Calculated properties

The reaction SiH2* → SiH* + H* (decomposition of an adsorbed fragment; the group's H moves to a surface Si atom that is bonded to its site) bridging neighbouring atoms of two dimers in one row (Si and Si) on otherwise pristine Si(001)-2×1 surface except for one P atom located just underneath the site (2.36 nm² simulation cell) was studied in HSE06-D3(BJ)//r²SCAN+rVV10 (remark: r2SCAN+rVV10 missed its lab check on barriers), where its ΔE‡ equals 0.98 eV and its reverse barrier height Eb,rev equals 0.86 eV.